Computed values

free-standing (100) slab of polar orthorhombic (Pca21) Hf0.5Zr0.5O2 with 7 cation layers, bare faces, alternately stacked Hf and Zr planes, polar direction parallel to c | HSE06 on r²SCAN+rVV10 geometries (remark: not checked against measurements; the k-mesh can miss a band edge) | ionization energy I at the face with positive polarization charge 8.06 eV | E_vac − E_VBM at the negative polar surface 8.31 eV | electron affinity E_vac − EC on the side with positive bound polarization charge 3.12 eV | EA of the negatively polarized surface 3.37 eV | calculated band gap (counting any surface states) 4.9 eV